Q: What does PBE give for Ti2HgC2 (space group P4mm)?
A: The lattice constant a is 4.009 Å and the lattice parameter c is 5.352 Å.

Task: estimate the PBE result for a cadmium substitutional on iron (site 1 of 2) in lanthanum bismuth iron oxide LaBiFe2O6 (space group R3) (1 of 6 replaced).
Answer: lattice constant a 5.648 Å, lattice parameter c 14.15 Å, average of the 6 shortest interatomic distances from the doping site 2.274 Å and change in average atomic volume 3.737 %